anisotropic Eliashberg theory in r²SCAN run on Er5BS4 (I4/m, #87) finished: superconducting transition temperature from anisotropic Eliashberg theory in r2SCAN, including any correction for spin-orbit coupling = 0.0 K
r2SCAN meta-GGA run on Ac4Ir6O19 (I23, #197) finished: compression modulus = 145 GPa
r2SCAN meta-GGA run on Ta3O7F (Cmm2), temperature: 300 finished: highest principal lattice thermal conductivity (LTC) at room temperature from an r2SCAN phonon BTE calculation = 12.73 W/mK, isotope-pure κ_ph at room temperature, averaged over directions (BTE, r2SCAN) = 8.09 W/mK, r2SCAN BTE 4ph share of heat-carrying phonon scattering at room temperature = 16.5 %, phonon mean free path at 50% cumulative lattice thermal conductivity at room temperature (BTE, r2SCAN) = 13.7 nm, aa component of the lattice thermal conductivity tensor at room temperature (BTE with r2SCAN force constants) = 5.79 W/mK, r2SCAN lattice thermal conductivity κ_L in the b direction at room temperature from the phonon Boltzmann equation = 5.73 W/mK
r²SCAN+D4 run on Bi4Se2S (R-3m, #166) finished: G = 17 GPa, E = 44 GPa
r2SCAN meta-GGA run on Ag2In2TeS3 (C2, #5) finished: compression modulus = 52 GPa
r²SCAN+rVV10 run on (001) In3AsTe6 surface (P-1, #2) finished: surface energy = 0.15 J/m^2
HSE06 hybrid DFT run on Sr6MgSn(BO3)6 (R-3) finished: calculated E_g^dir = 6.13 eV, calculated fundamental gap including spin–orbit effects = 6.04 eV
r2SCAN meta-GGA run on (114) TaNi5Cu2 surface (I4/mmm, #139), no spin finished: work function φ = 4.95 eV
AMSET without the carriers' screening of phonons (r²SCAN's bands fitted to HSE06's, with spin-orbit coupling) run on Mg5Se4S (Immm, #71) finished: AMSET-calculated electron mobility μ_e at 900 K = 14 cm² V⁻¹ s⁻¹, n-type PF_max at 900 K calculated with AMSET = 8.6 μW/(cm K²), thermoelectric power from AMSET for 10¹⁹ electrons/cm³ at 900 K = -374 μV K⁻¹, peak n-type ZT at 900 K with an assumed lattice thermal conductivity = 0.50, electron mobility μ_e at 900 K along the second-highest-mobility axis (AMSET) = 15 cm² V⁻¹ s⁻¹, electron POP scattering rate at 900 K (undoped crystal) = 365.5 per ps
r2SCAN meta-GGA run on Th3Cd2C (Cmmm, #65) finished: lowest principal value of ρ_e-ph at room temperature from the r2SCAN functional = 39.02 μΩ cm
ensemble Monte Carlo (on r²SCAN's valleys corrected by HSE06) run on stannite Cu2CdGeS4 finished: percentage fall in electron velocity from its maximum on doubling the field = 25 %, maximum of the electron velocity–field curve = 1.61 10⁷ cm/s, field required for 90% of maximum electron velocity = 21 kV/cm, Monte Carlo electron mobility along the field = 1000 cm² V⁻¹ s⁻¹, electron peak-velocity field = 30 kV/cm, ensemble-averaged electron energy at a field strength of 100 kV/cm = 0.501 eV
Boltzmann equation in r²SCAN run on Hf6PtC4 (Cmcm, #63) finished: r2SCAN average phonon linewidth-to-frequency ratio at room temperature = 0.4 %
r2SCAN meta-GGA run on VSe (P63/mmc, #194) finished: maximum local magnetic moment = 2.38 Bohr magnetons, net magnetization = 0.00 T, energetic preference for ferromagnetism over the lowest-lying alternative ordering = -240 meV per magnetic atom
r2SCAN meta-GGA run on CoTi2Se4 (C2/m, #12) finished: cell volume per atom = 19.0 A^3/atom
r2SCAN meta-GGA run on CuAl2AsSe2 (I-4m2, #119) finished: magnetization M = 0.00 μ_B/atom
r2SCAN meta-GGA run on CoGa4Al (I4/mcm, #140) finished: hyperbolic bandwidth = 0.00 eV, C* = 1, L* = 83, CIELAB red–green component = -1, b* value = 1, smallest eigenvalue of the plasma frequency tensor = 2.75 eV